Calculated properties

Crystal  Symmetry  Case  Functional  Oxygen-vacancy donor ionization energy (E_C − E_D) [eV]  Deepest defect energy level (above the VBM or below the CBM, whichever is closer) [eV]
InNa3O3  P-1  vacant O site (Va_O)  r²SCAN, against HSE06's band edges  1.21  1.21
ordered In0.5Ga1.5O3  P-1  vacant O site (Va_O)  r²SCAN, against HSE06's band edges  1.20  1.20
TlRb3O3  P21/c  vacant O site (Va_O)  r²SCAN, against HSE06's band edges  1.34  1.34